Computed values

At the r²SCAN level, ZrNbSn(100) (space group I4/mmm) (d_slab = 8.0 Å) shows a work function of 4.15 eV.